First-principles data

low-density non-crystalline InGaZnO4 (mass density 5.24 g/cm³), O atom (of a hydroxyl; neighbours Ga at 1.84 Å (which has 4 O), Zn at 2.00 Å (4 O); H at 0.982 Å; 0.98 Å from the defect) at interstitial H (charge +1; as a hydroxyl; nearest metals Ga at 2.3 Å, Zn at 2.6 Å, Zn at 2.8 Å, Ga at 3.3 Å and In at 3.5 Å), smeared by 1 eV, energy axis anchored to the peak position measured for ZnO
functional: r2SCAN with a full core hole
remark: not checked against measurements; a learned potential made the glass
O K-edge XAS cross section at the maximum of the sole peak: 1.45 Mb

Ge-H bond oxidation by H2O2 in water (SiGe cluster model GeH(SiH3)F-H), 3 further explicit waters, etchant at 1 mol/L, a second alternative to the lowest path found, multistep oxidation
functional: PBE0-D3(BJ)/SMD//B3LYP-D4
remark: this method missed its lab check; rough, as a constrained structure stands in for a saddle; a closed shell was kept, though an open one is lower; ωB97M-V's barriers for Ge and SiGe are far above those from measured etch rates
largest free energy barrier at 25 °C measured from the reactants or any preceding minimum: 139.6 kJ/mol

thermal ALD of Ni2Si on Ni-terminated δ-Ni2Si(100) (b < a < c setting) using Ni(CH2CHCH2)2 followed by SiH4, doses: 10 Pa for 2 s then 100 Pa for 10 s, with 5 s purges
functional: a mean-field microkinetic model on optB88-vdW//rev-vdW-DF2 (worse than guessing on published processes)
remark: this model missed its lab check; growth from the precursor alone may be false; the precursor already loosens a ligand as it lands; the model has no sink for the precursor's carbon, so any that stays limits growth; saturation is unsure, as dense layers rebuild the surface; unlimited, CVD-like growth from an endless supply of gas, off the film's composition, with solid C favoured
net per-cycle Ni growth at 400 °C: 170000 atoms/nm²
net per-cycle Si growth at 400 °C: 340000 atoms/nm²

atomic fluorine incorporated interstitially just below the (111)-oriented Rh surface, F in its lowest-energy position at 2.15–4.3 Å depth, 1.8 atoms nm⁻²
functional: RPBE on rescaled rev-vdW-DF2 geometries
remark: the same calculation in rev-vdW-DF2 missed its lab check on pure metals; metastable, as a structure with a displaced host atom lies lower
F absorption energy relative to gas-phase HF − ½ H2 (negative = exothermic): 5.43 eV
energy difference ΔE with respect to F at the surface adsorption site: 5.11 eV

gas-phase reaction MoCl5 + SiH4 → MoHCl4 + SiH3Cl
functional: PBE0-D3(BJ)
remark: not checked against measurements
reaction enthalpy change, ΔH_rxn (298 K): -22.5 kJ/mol
entropy change of the reaction at 298 K and 1 bar: 34 J/(mol K)

N-site Au substitutional in a freestanding hexagonal BN sheet
functional: r2SCAN+rVV10
preferred charge state when the Fermi level lies at the middle of the band gap: 0.00 e

decomposition of SiH2Cl2* to SiHCl2* + H* on the Co/Si termination of CoSi(100) in the presence of preadsorbed cobalt (20.5 atoms/nm²), slab cell with a surface area of 1.17 nm²
functional: harmonic transition-state theory on optB88-vdW//rev-vdW-DF2
remark: the same calculation in rev-vdW-DF2 missed its lab check on clean surfaces' barriers; an adsorbed state may be short-lived; the saddle is mainly another motion than the bond's breaking; further bonds break past the saddle
log₁₀(k_−1/s⁻¹), reverse step, per site with θ = 1 for each reacting adsorbate, T = 300 °C: -5.2

gas-phase reaction SiBr(CH3)3 → Si(CH2)(CH3)2 + HBr
functional: CCSD(T)//PBE0-D3(BJ)
remark: the same calculation in ωB97M-V missed its lab check on main-group barriers; the saddle lies below the separated products
activation enthalpy at 298 K (one step): 302.2 kJ/mol

bixbyite In2O3, substitutional Mg impurity at the In site, charge +1, spin 1, on the In site with 6 O at a mean 2.19 Å, about C1 symmetry, nucleus: O with 1 Mg at 2.08 Å and 3 In at 2.19 to 2.32 Å, 3.39 Å from the atom with the most spin
functional: HSE06
remark: a lower, rearranged state exists
oxygen-17 hyperfine interaction tensor eigenvalue closest to zero: 0.37 MHz
oxygen-17 hyperfine interaction tensor eigenvalue with the middle absolute value: 0.60 MHz
¹⁷O HFC principal value Aii (greatest in magnitude): -55.5 MHz
core-polarisation term of the isotropic ¹⁷O HFCC: 16.3 MHz

niobium at the (10-11)[1-210] symmetric tilt grain boundary in hcp ruthenium, solute on the most highly compressed Ru site, 0.66 nm² of boundary per solute atom
functional: r2SCAN
remark: this method missed its lab check
ΔE_seg (bulk Ru substitutional reference, negative = exothermic segregation): 0.19 eV

freestanding (001)-oriented Hf0.5Zr0.5O2 thin film 8 cation layers thick, cut from the ferroelectric orthorhombic Pca2_1 phase, polar c axis, alternating Hf and Zr planes, 2 O per 26 Å² cell on each surface replaced by 2 F apiece, surfaces labeled by the as-cut polarization
functional: one-shot HSE06 on r2SCAN+rVV10 orbitals and geometries
remark: not checked against measurements; the film left that phase as it relaxed, and what it became depends on the search; rough, as the bare film leaves this phase
ΔE per O → 2 F exchange vs. the bare slab (HF in, H2O out, negative if favorable): -2.511 eV

non-crystalline In-Ga oxide of metal composition In:Ga = 1:2, O atom (bonded to 1 In and 2 Ga; 3.06 Å from the defect) at an O vacancy holding two H (charge +2; as one H on metal and a hydroxyl; the missing O was bonded to 4 Ga; nearest metals Ga at 1.8 Å, Ga at 2.0 Å, Ga at 2.2 Å, Ga at 2.2 Å and Ga at 3.3 Å)
functional: LAK on r2SCAN geometries
remark: such values missed their lab check; a learned potential made the glass
¹⁷O quadrupolar coupling constant C_Q: 5.22 MHz

alpha-quartz SiO2 [P3221, No. 154], substitutional Ge impurity at the Si site paired with a substitutional F impurity at the O site, charge 0, C1 symmetry, local vibrational mode: the only one, mainly a stretch of Si-F, in a phonon gap
functional: PBEsol at r2SCAN's lattice
remark: its lab check passed, but had no case like this
wave number within the harmonic approximation: 930 cm⁻¹

non-crystalline In-Ga oxide of metal composition In:Ga = 3:1, Ga atom (bonded to 4 O at 1.86 to 1.97 Å), pristine structure from quench run 2
functional: LAK on r2SCAN geometries
remark: such values missed their lab check; a learned potential made the glass; the sign means little, as η is near 1
⁷¹Ga NMR quadrupolar coupling parameter C_Q: 30.2 MHz

Zr-doped β-Ga2O3 (C2/m, 4.17% of Ga sites substituted, 1.6×10²¹ cm⁻³), neutral dopant in a periodic supercell, site coordinated by 6 O, undoped r2SCAN lattice parameters, Cs site symmetry, without SOC
functional: TASK on r2SCAN geometries
remark: the same calculation in HSE06 missed its lab check
band-filling shift of the absorption edge for as many electrons in the rigid bands of the dopant-free host: 1.293 eV
optical mass for the same number of electrons added to the frozen bands of the undoped host: 0.492 mₑ
unscreened plasma energy Ep for an equal density of conduction electrons in the frozen band structure of the undoped crystal: 2.11 eV

amorphous Si3N4 with 4.3 NH2 and 4.3 NH per nm², bis(ethylcyclopentadienyl)ruthenium adsorbed on a full inhibitor layer of HCOOH (bound by HCOOH + NH2* → CHO2* + NH3; 4.3 per nm²), less one molecule per cell,, 1.16 nm² cell
functional: ωB97M-V//r2SCAN+rVV10
remark: not checked against measurements; crowded by its periodic images; one patch of a glass that a learned potential made; the slab has a lower form
adsorption energy for molecular (undissociated) adsorption, negative if favourable: -1.15 eV

Co (0001), bare, reaction Ru(EtCp)2 → C14H17Ru* + H* (by C-H scission; Ru(EtCp)2 = bis(ethylcyclopentadienyl)ruthenium) at a full inhibitor layer of acetic acid (bound by AcOH → C2H3O2* + ½ H2; 6.8 per nm²), less one molecule per cell,, in-plane cell area 1.47 nm²
functional: r2SCAN+rVV10
partial charge of the reacting C atom at the transition state from Bader analysis: -0.17 e
partial charge of the reacting H atom at the transition state from Bader analysis: -0.17 e

monoclinic (P21/c) HfO2 with Sc on 12.5% of the cation sites and compensating vacancies on 3.12% of the O sites, clamped to the polar phase's (001) plane at -2% biaxial strain, in its own lowest orientation, one quasi-random Hf28Sc4O62 cell
functional: r2SCAN
remark: not checked against measurements
calculated VBM–CBM gap (counting any defect levels): 4.07 eV

CF3C(O)2CHCO adsorbed on the Cu (111) facet
functional: rev-vdW-DF2
net charge of the adsorbed species by Bader analysis: -1.21 e
ΔWF on adsorption, 1.41 nm² per adsorbate: 0.25 eV
highest-frequency harmonic mode of the adsorbate: 3118 cm⁻¹

InGaZnO4 (R3m) with Lu on 11.1% of the In sites (1.4×10²¹ cm⁻³), crystal with Ga and Zn in separate layers, periodic array of neutral dopants, at the undoped r2SCAN lattice, no spin-orbit coupling
functional: HSE06 on r2SCAN geometries
remark: not checked against measurements
doping-induced valence band edge shift (aligned at the host cores): -0.007 eV
unfolded weight at the valence band edge Ev: 99 %
Lu character of the VBM: 0.1 %
ΔEC on doping (host-core aligned): 0.122 eV
band-unfolding weight of the CBM state: 98 %
CBM weight on Lu: 1.3 %

an O vacancy in amorphous In-Zn oxide (In:Zn = 1:3), 153-atom sample no. 4
functional: r2SCAN
remark: a learned potential made the glass; not checked against measurements
long-range migration enthalpy Em from the ground-state site, q = +2: 1.19 eV

polar orthorhombic (Pca21) ZrO2 with Gd on 6.25% of the cation sites, Ce on 3.12% of the cation sites and compensating vacancies on 1.56% of the O sites, stress-free, one quasi-random Zr29Gd2CeO63 cell, uniform polarization reversal through the tetragonal structure
functional: r2SCAN+rVV10
remark: not checked against measurements
switching barrier Eb: 31.7 meV per formula unit
energy offset of the reversed-polarization state from the starting state, without dopant migration: 26.1 meV per formula unit
Ps = ΔP/2 along the c axis: 44.1 μC/cm²

2H-WSe2, substitutional Pt impurity at the W site
functional: r2SCAN+rVV10
shortest Pt–Se separation, defect charge +1: 2.44 Å
displacement of Pt from the lattice site in charge state +1: 0.59 Å
shortest Pt–Se separation, defect charge -2: 2.42 Å
displacement of Pt from the lattice site in charge state -2: 0.72 Å

Ga2O3 (amorphous), Ga atom (neighbours O at 1.76, 1.85 and 1.90 Å; H at 1.56 Å; nearest metal Ga at 3.09 Å; 1.56 Å from the defect) at an O vacancy holding one H (charge +1; as H on metal; the missing O was bonded to 4 Ga; nearest metals Ga at 1.8 Å, Ga at 2.1 Å, Ga at 2.2 Å, Ga at 2.3 Å and Ga at 3.4 Å)
functional: LAK on r2SCAN geometries
remark: such values missed their lab check; a learned potential made the glass
⁷¹Ga NMR quadrupolar coupling parameter C_Q: -27.1 MHz
asymmetry parameter η of the electric field gradient tensor: 0.36

non-crystalline In-Zn oxide of metal composition In:Zn = 5:1, In atom (bonded to 6 O; 3.13 Å from the defect) at interstitial H (charge +1; as a hydroxyl; nearest metals In at 2.6 Å, In at 2.7 Å, In at 2.7 Å, In at 2.8 Å and In at 3.0 Å)
functional: r2SCAN
remark: not checked against measurements; a learned potential made the glass; without the cell's charged background, about 0.2 eV higher per unit of positive charge; with the core hole its sign may differ
initial-state In 1s core-level shift (CLS) from the mean In binding energy in the defect-free film: 0.17 eV
change in the atom's initial-state In 1s binding energy on introducing the defect: 0.17 eV

a free-standing (011) film of 8 cation layers cut from polar orthorhombic (Pca21) ZrO2, polar axis c, with 1 × (O added as a peroxide) on each face per 38 Å² cell, faces named by its polarization as cut
functional: PBEsol on r2SCAN+rVV10 geometries
remark: not checked against measurements; the film left that phase as it relaxed, and what it became depends on the search; rough, as the bare film leaves this phase
oxygen adsorption energy E_ads per adatom in the peroxo configuration, with respect to the clean film and O2 (exothermic if negative): 0.039 eV

Nb substituting for Hf at the 180° domain wall on (100) in ferroelectric orthorhombic (Pca2_1) HfO2, unflipped tetragonal distortion, zero polar-layer shift across the wall, q = +1, defect at x = 0, y = 0, z = 0 of the nonpolar parent cell, areal density 1/(51 Å²) on the wall
functional: LDA on r2SCAN+rVV10 geometries
remark: not checked against measurements; uncorrected for its images' field, which can attract the wall
energy difference between the two domains (absolute value): 0.003 eV

added Ru atom in a-Ru72B28, relaxation started from the biggest holes in the network, averaged over sites
functional: r2SCAN
remark: a learned potential made the glass
QTAIM charge of Ru at the saddle point of the hop with the smallest migration barrier: 0.03 e
atomic volume of Ru from Bader analysis, saddle point of the easiest hop: 13.7 Å³
magnetic moment of Ru at the saddle point of the lowest-barrier hop: 0.0 Bohr magnetons
dNN(Ru) at the saddle point of the lowest-barrier hop: 2.16 Å

the reaction Al(C2H5)3Br* → Al(C2H5)2Br* + C2H5* on Al-terminated Al3Ti(110)
functional: harmonic transition-state theory on optB88-vdW//rev-vdW-DF2
remark: the same calculation in rev-vdW-DF2 missed its lab check on barriers; only an estimate, as no saddle converged; a reactant or product has no intact minimum
log10 kf(200 °C) in s⁻¹: 9.4
log10 kf(300 °C) in s⁻¹: 10.0
log10 kf(400 °C) in s⁻¹: 10.5

wurtzite AlN alloyed with Sc at 37.5% of the cation sites, zero pressure, one Al30Sc18N48 SQS
functional: HSE06
lattice parameter a: 3.282 Å
c: 5.003 Å

PdSi [Pnma, No. 62], Pd–Si vacancy pair
functional: r2SCAN
remark: this method missed its lab check on diffusion in compounds; a lower path may exist
a-axis diffusion barrier: 0.94 eV
activation energy for diffusion along a (formation + migration), stoichiometric crystal at 300 °C: 2.43 eV
Em along b: 0.86 eV
b-axis diffusion activation energy, E_f + Em, stoichiometric crystal at 300 °C: 2.35 eV
migration barrier along c: 0.94 eV
c-axis diffusion activation energy Q, E_f + Em, stoichiometric composition at 300 °C: 2.43 eV

fluorinated α-Al2O3(0001), with 15.3 bridging F per nm², etch step *AlF3 + *O + HF(g) + H2O(g) → *AlF3-F + *O-H + H2O(g) (HF splitting its H-F bond over AlF3 and O, with H2O as the proton's relay), A_cell = 1.37 nm²
functional: rev-vdW-DF2//r2SCAN+rVV10
remark: not checked against measurements; a surface atom is also pulled from its site
reaction energy from separated reactants to separated products: 0.26 eV
final-state energy relative to the separated reactants (products still adsorbed): -0.59 eV
E_des of the gaseous product: 0.85 eV